Simulation summary

| Crystal | System | Theory | Remark | Shift of the transition-state energy by the inhibitor, inhibited less uninhibited surface, each at its best site [eV] |
|---|---|---|---|---|
| clean (111) surface of copper | reaction Ru(tmm)(CO)3 → Ru(tmm)(CO)2* + CO* (Ru(tmm)(CO)3 = tricarbonyl(trimethylenemethane)ruthenium) at a full inhibitor layer of acetylacetone (enol) (bound by Hacac → C5H7O2* + ½ H2; 2.7 per nm²), less one molecule per cell,, 1.48 nm² cell | rev-vdW-DF2//r2SCAN+rVV10 | not checked against measurements; an unconfirmed saddle; the inhibitors move aside, over an unknown barrier | 0.09 |
| amorphous Al2O3 film surface with an areal OH density of 7.2/nm² | reaction O-H* + MoF6 → O-MoF5* + HF at a full inhibitor layer of bis(dimethylamino)dimethylsilane (bound by SiMe2(NMe2)2 + H* → SiC4H12N* + C2H7N; 1.8 per nm²), 1.11 nm² cell | rev-vdW-DF2//r2SCAN+rVV10 | not checked against measurements; one patch of a glass that a learned potential made; the slab has a lower form; the top may be a constrained point on the way into the layer | 0.52 |
| amorphous MoO3 with 4.1 × 10¹⁴ OH/cm² (model of Mo native oxide) | reaction Ru(tmm)(CO)3 → Ru(tmm)(CO)2* + CO (Ru(tmm)(CO)3 = tricarbonyl(trimethylenemethane)ruthenium) at a full inhibitor layer of acetic acid (bound by AcOH + OH* → C2H3O2* + H2O; 4.1 per nm²), 1.46 nm² cell | HSE06-D3(BJ)//r2SCAN+rVV10 | not checked against measurements; from a constrained structure, not a true saddle; one patch of a glass that a learned potential made; the reference layer relaxed to a lower form | 0.09 |